First-principles data

* orthorhombic Pt5Al intermetallic [Cmmm]: BEEF-vdW mean density of states in a window of roughly ±0.2 eV centred on EF 0.855 states/eV per atom
* monoclinic Hf3GeO8 [P2/m], neutral interstitial H atom (H(i)), relative to the pure elements, supercell of 24 atoms: DFT-HSE06 (remark: doubtful: it includes the strain energy of another functional's geometry) formation energy E_f 1.65 eV